Calculated properties

HSE06 predicts that substitutional Rh on the B site in c-boron nitride has a shortest Rh–N bond length, q = +2 of 1.81 angstrom, an off-center distance of the Rh dopant, charge state +2 of 0.03 angstrom, a shortest Rh–N bond length, q = +1 of 1.84 angstrom, an off-center distance of the Rh dopant, charge state +1 of 0.09 angstrom, a shortest Rh–N bond length, q = 0 of 1.86 angstrom and an off-center distance of the Rh dopant, charge state 0 of 0.01 angstrom.